First-principles data

[HSE06+D3] C7H3F2N [P21/m]: electron effective mass = 2.47 m0
[HSE06] Cu2BiScSe4 [I-42m]: ΔE_f = -0.71 eV atom⁻¹
[MACE-MPA-0 (machine-learned potential)] NbCrPt6 [P4/mmm] (remark: without LO-TO splitting): maximum zone-center phonon frequency (no LO-TO splitting) = 202 cm^-1
[r²SCAN] Bi2SbTe4 [Imma]: density of electronic states g(E) within roughly 0.4 eV on either side of the Fermi level = 0.363 states/eV per atom
[PBEsol] In3Au2P5 [P4/mmm]: density of electronic states g(E) within roughly 0.2 eV on either side of the Fermi level = 0.448 states/eV per atom
[MACE-MPA-0 (machine-learned potential)] Mn5CuGe2 [Amm2], -3% uniaxial strain along [010]: cell volume per atom = 12.2 Å³ per atom
[PBEsol] CaYPd4Si2P2 [P4mm], +3% uniaxial strain along [110]: reflectivity R(λ = 589 nm) = 47.72 %, index of refraction at 589 nm = 2.645, index of refraction at 193 nm = 1.873, extinction coefficient at 193 nm = 1.783
[SevenNet-0 (machine-learned potential)] Co2Pt3Ni2 [I4mm], +1.2% uniaxial strain along [110]: E_strain = 0.617 meV per atom, longitudinal stress in uniaxial tension (+) or compression (−) = 1.300 GPa